With CCSD(T)//ωB97X-D3(BJ), we obtain for the gas-phase dissociative electron attachment e⁻ + SiCl2(NEt2) → SiCl2⁻ + NEt2 (remark: not checked against measurements) a thermochemical threshold energy at 0 K of 1.12 eV.

With PBE0-D3(BJ)//ωB97X-D3(BJ), we obtain for the gas-phase dissociative ionization e⁻ + SnF(hmds) → Sn(hmds)⁺ + F + 2 e⁻ (hmds: bis(trimethylsilyl)amido) (remark: not checked against measurements) a thermochemical threshold energy at 0 K of 10.81 eV.

With PBE0-D3(BJ)//ωB97X-D3(BJ), we obtain for the gas-phase ion-pair formation e⁻ + Nb(tBu)Cl4 → Nb(tBu)Cl3⁺ + Cl⁻ + e⁻ (remark: not checked against measurements) a thermochemical threshold energy at 0 K of 6.39 eV.

With r²SCAN-D4//ωB97X-D3(BJ), we obtain for the gas-phase dissociative ionization e⁻ + Nb(O)Et3 → Nb(O)Et2 + C2H5⁺ + 2 e⁻ (remark: not checked against measurements) a thermochemical threshold energy at 0 K of 10.78 eV.

Calculations on the gas-phase dissociative electron attachment e⁻ + SiMe2(NHtBu) → SiMe(NHtBu) + CH3⁻ with CCSD(T)//ωB97X-D3(BJ) (remark: not checked against measurements) yield a thermochemical threshold energy at 0 K of 1.91 eV.

With CCSD(T)//ωB97X-D3(BJ), we obtain for the gas-phase dissociative ionization e⁻ + YCl3(OMe2) → YCl3⁺ + Me2O + 2 e⁻ (remark: not checked against measurements) a thermochemical threshold energy at 0 K of 12.21 eV.

With CCSD(T)//ωB97X-D3(BJ), we obtain for dissociative ionization of gaseous HfCl4(AsH3) by electron impact to give HfCl4 + AsH3⁺ + 2 e⁻ (remark: not checked against measurements) a thermochemical threshold energy at 0 K of 9.96 eV.

Calculations on the gas-phase ion-pair formation e⁻ + PMe2(NEtMe) → PMe(NEtMe)⁺ + CH3⁻ + e⁻ with r²SCAN-D4//ωB97X-D3(BJ) (remark: not checked against measurements) yield a thermochemical threshold energy at 0 K of 8.98 eV.

Calculations on the gas-phase ion-pair formation e⁻ + Mg(NEtMe)2 → Mg(NEtMe)⁻ + NEtMe⁺ (rearranged) + e⁻ with PBE0-D3(BJ)//ωB97X-D3(BJ) (remark: not checked against measurements) yield a thermochemical threshold energy at 0 K of 6.99 eV.

Calculations on the gas-phase dissociative electron attachment e⁻ + PhPO3H2 → C6H6O2P⁻ (SMILES O=[P](O)c1ccccc1) + OH (parent molecule: phenylphosphonic acid) with CCSD(T)//ωB97X-D3(BJ) (remark: not checked against measurements) yield a thermochemical threshold energy at 0 K of 2.94 eV.

Calculations on the gas-phase dissociative ionization e⁻ + Zr(allyl)Cl3 → Zr(allyl)Cl2 + Cl⁺ + 2 e⁻ with CCSD(T)//ωB97X-D3(BJ) (remark: not checked against measurements) yield a thermochemical threshold energy at 0 K of 17.32 eV.

Calculations on the gas-phase dissociative electron attachment e⁻ + Pd(NH2)(hfac) → Pd(NH2)⁻ + hfac (hfac: hexafluoroacetylacetonato) with PBE0-D3(BJ)//ωB97X-D3(BJ) (remark: not checked against measurements) yield a thermochemical threshold energy at 0 K of 2.08 eV.

With r²SCAN-D4//ωB97X-D3(BJ), we obtain for the gas-phase ion-pair dissociation e⁻ + VCl3(NiPr2) → VCl2(NiPr2)⁺ (rearranged) + Cl⁻ + e⁻ (remark: not checked against measurements; a ground state's spin is unsure) a thermochemical threshold energy at 0 K of 7.40 eV.

With r²SCAN-D4//ωB97X-D3(BJ), we obtain for the gas-phase dissociative electron attachment e⁻ + Ru(CO)2(tBu-dad) → Ru(CO)2 + tBu-dad⁻ (tBu-dad: 1,4-di-tert-butyl-1,4-diazabutadiene) (remark: not checked against measurements; a ground state's spin is unsure) a thermochemical threshold energy at 0 K of 2.61 eV.

Calculations on the gas-phase ion-pair formation e⁻ + Mg(NMe2)(OH) → Mg(OH)⁻ + NMe2⁺ (rearranged) + e⁻ with CCSD(T)//ωB97X-D3(BJ) (remark: not checked against measurements) yield a thermochemical threshold energy at 0 K of 7.51 eV.

With PBE0-D3(BJ)//ωB97X-D3(BJ), we obtain for the gas-phase dissociative ionization e⁻ + LaCl2(OtBu) → LaCl2 + OtBu⁺ (rearranged) + 2 e⁻ (remark: not checked against measurements) a thermochemical threshold energy at 0 K of 10.81 eV.

Calculations on the gas-phase dissociative electron attachment e⁻ + AsH(NEtMe)2 → As(NEtMe)2 + H⁻ with B2GP-PLYP-D3(BJ)//ωB97X-D3(BJ) (remark: not checked against measurements) yield a thermochemical threshold energy at 0 K of 2.28 eV.

Calculations on the gas-phase dissociative ionization e⁻ + GaMe3(py) → GaMe3 + pyridine⁺ + 2 e⁻ (py: pyridine) with ωB97M-V//ωB97X-D3(BJ) (remark: not checked against measurements) yield a thermochemical threshold energy at 0 K of 9.89 eV.

Calculations on the gas-phase dissociative ionization e⁻ + SeH(NEt2) → SeH⁺ + NEt2 + 2 e⁻ with B2GP-PLYP-D3(BJ)//ωB97X-D3(BJ) (remark: not checked against measurements) yield a thermochemical threshold energy at 0 K of 11.71 eV.

With ωB97M-V//ωB97X-D3(BJ), we obtain for the gas-phase dissociative ionization e⁻ + RhCp(NCMe) → Rh(NCMe)⁺ (rearranged) + Cp + 2 e⁻ (NCMe: acetonitrile) (remark: not checked against measurements) a thermochemical threshold energy at 0 K of 9.41 eV.

With r²SCAN-D4//ωB97X-D3(BJ), we obtain for the gas-phase dissociative ionization e⁻ + VH(OEt)3 → V(OEt)3 + H⁺ + 2 e⁻ (remark: not checked against measurements) a thermochemical threshold energy at 0 K of 16.00 eV.

With B2GP-PLYP-D3(BJ)//ωB97X-D3(BJ), we obtain for the gas-phase dissociative ionization e⁻ + IrCp(CO)(thf) → IrCp(thf)⁺ + CO + 2 e⁻ (thf: tetrahydrofuran) (remark: not checked against measurements) a thermochemical threshold energy at 0 K of 8.33 eV.

Calculations on the gas-phase dissociative ionization e⁻ + CoCp(OH2) → Co(OH2)⁺ + Cp + 2 e⁻ with CCSD(T)//ωB97X-D3(BJ) (remark: not checked against measurements; some of this molecule's thresholds have a large triples correction) yield a thermochemical threshold energy at 0 K of 10.04 eV.

Calculations on the gas-phase dissociative ionization e⁻ + TiCl3(hmds) → TiCl2(hmds) + Cl⁺ + 2 e⁻ (hmds: bis(trimethylsilyl)amido) with r²SCAN-D4//ωB97X-D3(BJ) (remark: not checked against measurements) yield a thermochemical threshold energy at 0 K of 17.31 eV.